Crystal & Case & Theory & Remark & Result \\
\hline
molybdenum impurity at the CSL Σ5 (310)[001] symmetric tilt boundary in fcc iridium & substitutional at an Ir site 0.6 Å from the GB plane, one solute per 0.94 nm² & DFT (r2SCAN) & this method missed its lab check & impurity segregation energy with respect to the substitutional position in bulk Ir (negative = attractive) 0.48 eV \\
Al at the Ir(111)/TiN(111) coincidence interface with Ti-terminated TiN & A = 1.02 nm² per solute, coincidence lattice of 16:13 surface meshes, azimuthal rotation 13.9°, TiN strained by 0.8% and 0.8% & RPBE & not checked against measurements; an idealized interface, with no sites tried inside the TiN & solute binding energy at the most stable site relative to a substitutional site in bulk Ir, negative if bound -0.05 eV \\